1. SnSi₃C(010) [Imm2, No. 44], 3.8 Å thick film: PBEsol (remark: doubtful) vacuum work function 4.42 eV
2. Sc₃ZnAl₃Ge₂(101̄0) [P6̄2m, No. 189], 17.6 Å thick film: HISS vacuum work function 3.32 eV
3. Ir5CuAl4 [P4/mmm], (110) surface, 8.4 Å film: r2SCAN+rVV10 vacuum work function 5.19 eV
4. PdAu₃Sn₆ [P2₁/c, No. 14]: r²SCAN volume per atom 23.2 Å3/atom
5. MgPd₃O₆ [Cmmm, No. 65], Va_Mg⁰, 40-atom supercell, elemental reference states: r²SCAN formation enthalpy 8.40 eV
6. NbPtS₃Te [Pm, No. 6]: r2SCAN+D3(BJ) mean density of states in a window of roughly ±0.4 eV centred on E_F 0.361 states/eV per atom, shear modulus (VRH average) 31.86 GPa, isotropic Young's modulus in the Voigt–Reuss–Hill (VRH) scheme 79.66 GPa, Poisson's ratio (Voigt–Reuss–Hill average) 0.250
7. Ir₅CoAl₄, film, in (110) orientation,, thickness ~8 Å, Cu replacing the outermost Co atoms: HSE06 calculated energy band gap 0.00 eV
8. BaTeI [Immm, No. 71]: PBEsol+D3(BJ) calculated minimum vertical band gap 1.159 eV
9. SrRhAs [P213], (001) surface, 9.7 Å film: r2SCAN+SOC mean density of states in a window of roughly ±0.2 eV centred on E_F 0.467 states/eV per atom
10. KBaBi [P63/mmc], (11-20) surface, 12.1 Å film: vdW-DF2 (remark: doubtful: it includes the strain energy of another functional's geometry) specific surface energy 0.39 J/m2
11. Ca₂Mg₄Zn [R3̄m, No. 166]: vdW-DF2 mean density of states in a window of roughly ±0.2 eV centred on E_F 0.569 states/eV per atom
12. WRh₃ [P6₃/mmc, No. 194], Sn_W, with 25% tin: vdW-DF3-opt1 mean density of states in a window of roughly ±0.4 eV centred on E_F 0.766 states/eV per atom
13. InAl₅N₄As₂ [R3, No. 146], Zn_Al (site 2 of 3), site fraction 1/10: LDA calculated gap between the highest occupied and lowest unoccupied levels 0.000 eV
14. CoNiAu₂Sn₈ [I4/mmm, No. 139]: MACE-MPA-0 (machine-learned potential) shear modulus (VRH average) 19.46 GPa, isotropic Young's modulus in the Voigt–Reuss–Hill (VRH) scheme 53.77 GPa, highest phonon frequency at q = 0 for the cell used in the calculation 157.8 cm⁻¹, NiAuSn₄–CoAuSn₄ mixing energy (P4/mmm endmembers as reference) 0.890 meV/atom, Poisson's ratio (Voigt–Reuss–Hill average) 0.381, aggregate compressional wave velocity V_P 3.424 km s⁻¹
15. TiMoTaC₃(010) [C2/m, No. 12], 4.6 Å thick film: r²SCAN mean density of states in a window of roughly ±0.2 eV centred on E_F 0.478 states/eV per atom
16. TiW₃ [Fm3̄m, No. 225], Ti_W⁰ (next to 8 W), supercell size: 32 atoms: PBEsol mean density of states in a window of roughly ±0.4 eV centred on E_F 0.894 states/eV per atom
17. rock-salt ScSe [Fm-3m]: HSE06 mean density of states in a window of roughly ±0.4 eV centred on E_F 0.497 states/eV per atom
18. MoP₂ (molybdenum diphosphide) [Cmc2₁, No. 36], Nb_Mo, site fraction 1/12: HSE06 ΔE_sub -0.27 eV
19. Co₂Ag₃Cu(112̄0) [P3m1, No. 156], 8.1 Å thick film: BEEF-vdW (remark: doubtful: it includes the strain energy of another functional's geometry) specific surface energy 0.85 J/m2
20. V₂CGe [R3m, No. 160], Va_C⁰, 28-atom supercell, elemental reference states: WC (remark: doubtful: it includes the strain energy of another functional's geometry) formation enthalpy 1.84 eV
21. monoclinic tantalum ditelluride [C2/m, No. 12], I_Te (site 2 of 3), site fraction 1/18: optB88-vdW (remark: doubtful: it includes the strain energy of another functional's geometry) ΔE_sub -0.55 eV
22. Zr₃Fe₂Cu, film, in (110) orientation,, thickness ~9 Å, Ag replacing the outermost Cu atoms: WC vacuum work function 3.60 eV
23. RbP₂H₃O₆ [P1̄, No. 2]: r²SCAN calculated largest eigenvalue gap in the neighborhood of the Fermi level 6.494 eV, calculated gap between the highest occupied and lowest unoccupied levels 6.494 eV
24. Ti2CGe [R-3m], neutral Ge-on-Ti antisite, 28-atom cell: r²SCAN mean density of states in a window of roughly ±0.4 eV centred on E_F 0.443 states/eV per atom
25. Ga₃NP₂(100) [I4̄m2, No. 119], 5.5 Å thick film: SCAN E_vac − E_CBM 4.71 eV
26. TiS (titanium monosulfide) [P6̄m2, No. 187], Sc_Ti, site fraction 1/18: SG4 (remark: doubtful: it includes the strain energy of another functional's geometry) ΔE_sub -0.09 eV
27. Sr₂AgAl(100) [P2₁/m, No. 11], 11.9 Å thick film: PBEsol calculated energy band gap 0.00 eV
28. Al₃AsSb₂ [I4̄m2, No. 119], Va_As⁰, 54-atom supercell, elemental reference states: MACE-MPA-0 (machine-learned potential) formation enthalpy 3.27 eV
29. CaMg₂Cu₄ [I4/mmm, No. 139], Va_Ca⁰, supercell size: 28 atoms: r2SCAN+D3(BJ)-ATM mean density of states in a window of roughly ±0.4 eV centred on E_F 0.341 states/eV per atom
30. IrRhNi₂Al₄ [R3̄m, No. 166]: PBEsol (remark: without LO-TO splitting) highest phonon wavenumber at q = 0 (without LO–TO splitting) 342 cm⁻¹
31. CsRb3Cd2Sn2 [Pm], neutral Rb vacancy (site 1 of 3), 32-atom cell: r²SCAN (remark: doubtful: the moment doesn't fit the electron count, so bands are partly filled on this k-mesh) total magnetic moment per cell 0.751 μ_B, max. atomic spin moment m_s 0.148 μ_B
32. Zr4Ta2C5 [C2/m]: PBEsol elastic Debye temperature θ_D 584.0 K